Within rev-vdW-DF2, the reaction Ti(CH3)2Cp2* → Ti(CH3)Cp2* + CH3* on Si/Ti-terminated Ti5Si3(0001) (remark: the program warned about an electronic state) is found to have a titanium-carbon distance in the activated complex (bond being broken) of 3.04 Å, an absolute value of the transition-state imaginary frequency, frozen slab of 174 cm^-1, a Q_ads^TS (Bader, net) of -0.96 e and a ΔZPE‡ (forward) of -0.05 eV.